Computed values

formula  space group  method  remark  result
Mg2GeTe4  I-42m  DFT (r2SCAN)  -  me* 0.60 m_e
CdHgZn4S2Te4  C222  DFT (PBEsol)  -  bulk elastic modulus 54 GPa
Nb6Al2InC3  Cm  PET-MAD-S 1.6 (machine-learned potential)  -  V/N 15.0 A^3/atom
Ti3Au2NiGaAl2  Amm2  mBEEF  -  density of states N(E) averaged over approximately EF ± 0.2 eV 0.698 states/eV per atom
Ca2MnTeO6  Fm-3m  hybrid DFT (HSE06)  not the ground state  magnetic moment per atom 0.50 μB per atom
CaMgAg4  F-43m  MACE-MPA-0 (machine-learned potential)  -  GH 21.79 GPa; polycrystalline Young's modulus (Hill) 57.89 GPa; elastic stiffness constant C11 76.68 GPa; elastic stiffness constant C12 46.03 GPa; elastic stiffness constant C44 27.58 GPa; Hill-averaged Poisson ratio 0.329
ordered ScSb0.5As0.5  R-3m  hybrid DFT (HSE06)  doubtful: it includes the strain energy of another functional's geometry  formation enthalpy -1.35 eV per atom
K4OCl2  I4/mmm  DFT (PBEsol)  -  bulk elastic modulus 19 GPa